[LAK on r2SCAN geometries] amorphous InGaZnO4, Ga atom (bonded to 4 O; to 5 O without the defect; 2.30 Å from the defect) at an O vacancy (charge 0; the missing O was bonded to 2 Ga and 1 Zn; nearest metals Ga at 2.3 Å, Zn at 2.7 Å, Ga at 3.1 Å, Ga at 3.2 Å and Zn at 3.5 Å) (remark: such values missed their lab check; a learned potential made the glass; includes a lasting rearrangement of the glass): quadrupole coupling C_Q of ⁷¹Ga = 52.9 MHz